Computed values

Compound & Symmetry & System & Method & Remark & Result \\
\hline
La/Cl co-substituted polar orthorhombic ZrO2, La at 6.25% of the cation sublattice and Cl at 3.12% of the anion sublattice & - & stress-free, one quasi-random Zr30La2O62Cl2 cell, single domain, axis 1 the long one and 3 along the polarization as counted from fluorite & PBEsol & not checked against measurements & elastic stiffness constant C44 74 GPa; elastic stiffness constant C55 77 GPa; elastic stiffness constant C66 103 GPa \\
bare Ru(0001) & - & one impact of a neutral 35 eV Ar atom, incident along the normal, aimed at a point 0.1 Å from the highest Ru atom, on a line that passes 0.10 Å from Ru at the top and 1.48 Å from Ru 2.0 Å below the top, slab at 0 K, depths below the host's highest atom, negative above it & r2SCAN molecular dynamics & one trajectory, not a mean & depth of the incident particle at 34.6 fs -1.66 Å; depth of the incident particle at 44.6 fs -2.29 Å; depth of the incident particle at 54.3 fs -2.93 Å; depth of the incident particle at 63.9 fs -3.57 Å \\
beta-silicon nitride & No. 176 & Mg-P pair (Mg_Si–P_Si), charge +1, spin 1, about C1 symmetry, nucleus: Mg with 4 N at 1.91 to 1.98 Å, part of the defect, 1.98 Å from the atom with the most spin & PBEsol on HSE06 geometries & - & magnesium-25 quadrupole coupling constant eQV_zz/h 3.66 MHz; spin density integrated over the atom's Voronoi cell -0.001 electrons \\
the reaction PtF6* + Si* → PtF5* + SiF* on Pt(111) & - & - & harmonic transition-state theory on RPBE//rev-vdW-DF2 & the saddle is only one stage's, and another may be higher; DFT didn't follow the whole path & common logarithm of the rate constant of the back reaction in s⁻¹ per site, at 300 °C and unit coverages -10.4 \\
ruthenium at the symmetric [-111] tilt boundary Σ7 (321) of fcc copper & - & substituting for Cu, 4.18 solute atoms per nm² & LDA + Landauer transport & the same calculation in r2SCAN missed its lab check on pure metals' clean boundaries; what a magnetic solute adds depends strongly on the functional; the functionals differ on the solute's moment; may not be converged; its magnetic state is unsure & RA of the spin-up channel alone 1.49 fΩ m²; specific resistance of the spin-down channel 1.49 fΩ m² \\
amorphous In-Ga-Zn oxide (In:Ga:Zn = 1:1:4) & - & O atom (bonded to 1 In and 3 Zn; 2.43 Å from the defect) at an O vacancy (charge +2; the missing O was bonded to 1 Ga and 2 Zn; nearest metals Zn at 2.1 Å, Zn at 2.3 Å, Ga at 2.9 Å, Zn at 3.1 Å and Zn at 3.2 Å) & LAK on r2SCAN geometries & such values missed their lab check; a learned potential made the glass & oxygen-17 quadrupolar coupling C_Q 2.49 MHz \\
C & Fd-3m & Ag on C's site, net spin 1 μB at charge +2 and 2 μB at charge +1 & HISS & the spin is unsure; such values missed their lab check & emission linewidth at 0 K for electron capture by the +2 charge state 0.18 eV \\
amorphous indium zinc oxide with an atomic In:Zn ratio of 2:1 & - & O atom (neighbours Zn at 2.01 Å (which has 4 O), In at 2.11 Å (5 O), In at 2.11 Å (6 O); 2.48 Å from the defect) at an O vacancy with one H 3.8 Å away (charge -1; as H on metal; the missing O was bonded to 3 In and 1 Zn; the metals nearest to the vacant site are Zn at 1.8 Å, In at 1.8 Å, In at 2.2 Å, Zn at 2.9 Å and In at 3.2 Å) & r2SCAN & not checked against measurements; a learned potential made the glass; it may ionize in a larger cell; metals trap two of the electrons, and in HSE06 such forms are almost never as stable as charge +1; without the cell's charged background, about 0.2 eV higher per unit of positive charge; with the core hole its sign may differ & initial-state chemical shift of the O 1s binding energy from its mean in the defect-free film -0.70 eV; defect-induced initial-state shift in the O 1s binding energy of the same atom -0.73 eV \\
4H-SiC & P63mc & Os on Si's site, 4H polytype, charge -1, spin 1/2, on the hexagonal site of Si, about Cs symmetry, nucleus: Si with 4 C at 1.85 to 1.90 Å, 3.09 Å from the atom with the most spin, mean of 2 alike & HSE06 & the isotropic part lacks core polarization & isotropic hyperfine constant a(²⁹Si) -19.4 MHz; ²⁹Si anisotropic hyperfine parameter b (with A∥ = a + 2b) -1.47 MHz \\
intermetallic Mo3Al & No. 223 & bound B–vacancy pair, with the vacancy on the Al site,, B next to 12 Mo & r2SCAN+rVV10 on rescaled r2SCAN geometries & not checked against measurements & binding energy E_b between the vacancy and the B interstitial (zero-point vibrations omitted, positive if binding is favourable) 4.59 eV; B–vacancy binding energy (relative to interstitial B, positive for attraction, with r2SCAN ZPE correction) 4.66 eV \\
amorphous gallium zinc oxide with an atomic Ga:Zn ratio of 1:1 & - & Zn atom (neighbours O at 1.93, 1.95 and 2.06 Å; H at 1.61 Å; nearest metal Zn at 2.58 Å; 1.61 Å from the defect) at an O vacancy holding two H (charge 0; as two H on metals; the missing O was bonded to 2 Ga and 1 Zn; nearest metals Ga at 1.7 Å, Ga at 2.9 Å, Ga at 3.1 Å, Zn at 3.6 Å and Ga at 3.7 Å) & HSE06 on r2SCAN geometries & such values missed their lab check; a learned potential made the glass; includes a lasting rearrangement of the glass & zinc-67 quadrupolar coupling C_Q 21.8 MHz; EFG asymmetry parameter η 0.43 \\
clean GaAs(110) surface after uptake of 8.9 H atoms/nm² & - & 1.35 nm² cell & r2SCAN+rVV10 & this method missed its lab check on level shifts & modification-induced vacuum level shift, measured against the potential deep inside the slab -0.23 eV \\